First-principles data

Formula, Symmetry, Case, Theory, Remark, Result, observed
alpha-bismuth ferrite, -, "Bi_{Fe}⁰, calculated in a cell of 30 atoms", HSE06, -, calculated largest energy gap near the Fermi level 2.079 eV; calculated highest occupied to lowest unoccupied eigenvalue gap 2.079 eV; net magnetic moment of the simulation cell (spin only) 5 Bohr magnetons; maximum atom-resolved spin moment 4.131 Bohr magnetons, -
CdZnO2, P3m1, -, PBE, -, cell volume per atom 14.5 Å^3/atom, -
tetragonal ThRhSi₃, "I4mm, tetragonal", "Si_{Rh}⁰, calculated in a cell of 25 atoms", r²SCAN, -, "avg. 1NN radial relaxation around the defect (+ outward, − inward) 0.110 angstrom; max. displacement of host atoms 0.121 angstrom", -
TiNbO4, Pnc2, "(010) surface, 4.7 Å film", PBE, doubtful: it includes the strain energy of another functional's geometry, E_surf 1.26 J/m², -
triclinic Ga₄Al₄As₃Sb₅, "P1, triclinic", "Hg_{Ga} (site 1 of 4), 1 in every 8 substituted", revPBE+D3, doubtful: it includes the strain energy of another functional's geometry, substitutional energy 0.80 eV, -
rhombohedral BaPb₃, "R3̄m, rhombohedral", -, PBEsol, -, cell volume per atom 32.5 Å^3/atom, -
2H delafossite silver cobalt oxide(112̄0) surface, -, 4.3 Å thin film, PBE, -, E_surf 1.33 J/m², -
trigonal SrCa₃Mg₈, "P3m1, trigonal", "Y_{Ca} (next to 1 Ca, 12 Mg and 3 Sr), 1 in every 9 substituted", vdW-DF, -, D(E) averaged from about 0.4 eV below to about 0.4 eV above EF 0.721 states/eV per atom, -
ilmenite-type zinc metasilicate, "R3̄, rhombohedral", -, rigid-ion Morse (force field), -, bulk modulus B 199 GPa, "bulk modulus 216 GPa (ilmenite, static compression XRD)"
C14 HfAl₂(101̄0) surface, -, 4.5 Å thin film, PBEsol, -, mean nearest-neighbour distance 2.687 angstrom; distance between the top and bottom atomic planes of the slab 3.338 angstrom; shortest interatomic distance 2.500 angstrom, -
cubic SrCaSn₂O₆, "Fm3̄m, cubic", -, SevenNet-l3i5 (machine-learned potential), -, cell volume per atom 13.7 Å^3/atom, -
orthorhombic Ga₂NP(100) surface, "Pmn2₁, orthorhombic", 3.5 Å thin film, PBEsol, -, ionisation energy 5.67 eV, -
tetragonal SrCu₂Sb₂(100) surface, "P4/nmm, tetragonal", 4.5 Å thin film, r²SCAN, doubtful, D(E) averaged from about 0.2 eV below to about 0.2 eV above EF 0.359 states/eV per atom, -
trigonal InGa₃Al₂N₆, "P3m1, trigonal", "V_{Ga}⁰ (site 1 of 3), calculated in a cell of 36 atoms", PBEsol, -, "avg. 1NN radial relaxation around the defect (+ outward, − inward) 0.201 angstrom; max. displacement of host atoms 0.295 angstrom", -
In3GaAs2Sb2, Pm, -, PBEsol, -, a-axis lattice constant 6.220 angstrom; unit cell dimension b 5.603 angstrom; unit-cell parameter c 6.223 angstrom, -
MoN, I4/mmm, "(110) surface, 4.0 Å film", PBEsol, -, work function Φ 3.68 eV, MoN (phase not stated): work function 5.33 eV (capacitor top electrode material)
Cr3Si, Pm-3n, "neutral Si-on-Cr antisite, 32-atom cell", PBE, -, D(E) averaged from about 0.4 eV below to about 0.4 eV above EF 0.724 states/eV per atom, -
trigonal InGa₃S₄, "P3m1, trigonal", "Si_{Ga} (site 1 of 3), 1 in every 12 substituted", r2SCAN0, -, calculated highest occupied to lowest unoccupied eigenvalue gap 0.000 eV, -
vacancy-ordered double perovskite Cs2SnCl6, Fm-3m, "Cr substituting for Sn, 1 in 4", r²SCAN, -, net magnetic moment of the simulation cell (spin only) 2 Bohr magnetons; maximum atom-resolved spin moment 2.098 Bohr magnetons, -
trigonal MoSSe, "P3̄m1, trigonal", "2D form, 2-layer stack", HSE06, -, ionisation energy 6.21 eV, -
hexagonal CoNi(112̄0) surface, "P6̄m2, hexagonal", 4.9 Å thin film, r²SCAN, doubtful: it includes the strain energy of another functional's geometry, E_surf 2.56 J/m², -
trigonal Sn₂GeSeTe₂, "P3m1, trigonal", -, PBEsol, -, softest optical mode frequency at q = 0 (negative if unstable) 56.17 1/cm, -
W2MoTe3SSe2, -, sheet, r²SCAN, -, harmonic mean of the directional hole effective masses 0.504 m_0; E_mix (reference: W₂MoS₄Se₂ and W₂MoTe₄Se₂ sheets of the same type) 18.28 meV/atom, -
monoclinic In₂Sc₃AlN₆, "Cm, monoclinic", -, PBEsol, -, cell volume per atom 13.7 Å^3/atom, -
monoclinic Ti₃MoSi₂C₆, "C2, monoclinic", "V_{C}⁰ (site 1 of 3), calculated in a cell of 36 atoms", PBEsol, -, D(E) averaged from about 0.4 eV below to about 0.4 eV above EF 0.469 states/eV per atom, -
SnBiSbS₄, -, 2D form, LAK, doubtful, ionisation energy 6.06 eV, -
tetragonal Bi₂O₂Te (bismuth oxytelluride), "I4/mmm, tetragonal", "(101) surface, 11.4 Å thin film", PBEsol, -, E_vac − E_CBM 3.41 eV, -
hydrophilite (calcium chloride), -, "(010) surface, 13.0 Å thin film", PBE, -, E_vac − E_CBM 2.56 eV, -
Ba2LaNbO6, C2/m, "(010) surface, 12.3 Å film", PBE, -, E_vac − E_CBM 2.46 eV, -
monoclinic Sb₂S₃ (antimony trisulfide), "C2/m, monoclinic", "2D form, 3-layer stack", PBEsol+D3(BJ), -, "calculated direct gap Eg,dir 0.813 eV", "bulk Sb2S3 (Pnma): smallest direct gap 1.72 eV (single crystal, optical absorption)"
orthorhombic CdHg₄S₅, "Imm2, orthorhombic", -, r²SCAN, -, a-axis lattice constant 4.195 angstrom; unit cell dimension b 20.95 angstrom; unit-cell parameter c 5.921 angstrom, -
orthorhombic TiGeSi, "Fdd2, orthorhombic", "Al_{Si}, 1 in every 12 substituted", PBEsol, -, substitutional energy 0.34 eV, -